Simulation summary

At the r2SCAN on HSE06 geometries level, Cu substituting for Al (CuAl) in corundum (Al2O3) (charge +1, spin 1/2, about C1 symmetry, nucleus: Al with 6 O at 1.84 to 1.96 Å, 2.81 Å from the atom with the most spin) shows a ²⁷Al quadrupolar coupling constant of -1.80 MHz and a Voronoi spin population of the atom of -0.002 electrons.
According to PBEsol on HSE06 geometries, a N antisite on the Al site (NAl) in AlN (charge -1, spin 1/2, about Cs symmetry, nucleus: Al with 4 N at 1.89 to 1.90 Å, 5.89 Å from the atom with the most spin, mean of 2 alike) has a ²⁷Al quadrupolar coupling constant of 1.73 MHz and a Voronoi spin population of the atom of 0.001 electrons.